Simulation summary

compound	symmetry	system	functional	heat of solution of Cd on Hf's site [eV]	heat of solution of Cd on Hf's site at saturation [eV]	change of volume by one atom of Cd on Hf's site [Å³]
ordered Hf0.5Ti0.5N	R-3m, #166	Cd in dilute solid solution	r²SCAN	2.67	2.67	2.3